Simulation summary

According to HSE06, BaTb2O4 (Cmcm) (remark: 4f levels left out) has a calculated VBM–CBM gap of 4.28 eV.

According to HSE06, Mg4Nb2O9 (P-3c1) has a calculated VBM–CBM gap of 5.28 eV.

According to HSE06, Ge2SiC (I-42d, tetragonal) has a calculated VBM–CBM gap of 1.37 eV.

At the HSE06 with spin-orbit coupling level, chalcopyrite BeCN2 (I-42d) shows a calculated VBM–CBM gap of 5.18 eV.

According to r2SCAN, Ba4GeSe2 (I-42d) has a calculated VBM–CBM gap of 0.80 eV.

At the HSE06 level, LiCa2ICl3F (P-1) shows a calculated VBM–CBM gap of 6.12 eV.

At the DD-r2SCANH with spin-orbit coupling level, YScS3 (Pnma, orthorhombic) shows a calculated VBM–CBM gap of 2.94 eV.

At the HSE06 level, Cs4KSnWO3F9 (Pm, monoclinic) shows a calculated VBM–CBM gap of 5.47 eV.

At the r2SCAN+rVV10 level, Ag2MgSnSe4 (I-4, tetragonal) shows a calculated VBM–CBM gap of 0.73 eV.

According to HSE06, WBSe3 (P-3m1) has a calculated VBM–CBM gap of 1.84 eV.

At the r2SCAN level, AlTi8Sn7F48 (P4/mmm, tetragonal) shows a calculated VBM–CBM gap of 0.56 eV.

At the HSE06 with spin-orbit coupling level, Tl3SbSe4 (I-43m) shows a calculated VBM–CBM gap of 0.94 eV.